r²SCAN run on La2Pt3GaSi4 in C222, La-site Lu (Lu_La), 1 of 6 replaced finished: unit-cell parameter a = 6.023 Å, unit-cell parameter b = 6.034 Å, lattice parameter c = 9.990 Å, mean dopant-site bond length (CN = 16) = 3.229 Å, per-atom volume change ΔV/V_0 = -1.329 %